## Sm2CoScO6 (P21/c), interstitial H, in the growth that favours it most
r2SCAN with HSE06 band edges results
defect formation energy with EF halfway between the VBM and CBM: 1.14 eV